Calculated properties

Task: estimate the DFT-LDA result for InSnS3 in P-31m.
Answer: volume 23.5 Å³/atom